Formula & Functional & Remark & Energy at the step's foot relative to the terrace [eV] \\
\hline
single bismuth adatom at an A-type step, with its square microfacet, on Pd(111) & RPBE & the slab's magnetism may be an artefact & -0.725 \\
Mn/Ir(100), single adatom at a close-packed step & r2SCAN+rVV10 & - & -0.322 \\
single tin adatom at an A-type step, with its square microfacet, on Ag(111) & r2SCAN+rVV10 & - & -0.861 \\
single V adatom at a close-packed step on V(110) & RPBE & functionals disagree on its spin & -0.585 \\
individual Cr adatom at the Cu(111) B-step with triangular microfacets & r2SCAN+rVV10 & - & -0.643 \\
individual In adatom at the Rh(111) B-step with triangular microfacets & r2SCAN+rVV10 & the slab's magnetism may be an artefact & -0.742 \\
a single Mg adatom at a B step (with a triangular microfacet) of Au(111) & RPBE & - & -0.496 \\
Ir/Nb(110), single adatom at a close-packed step & PBEsol & the adatom is metastable, as it's lower once it enters or rearranges the surface & -0.778 \\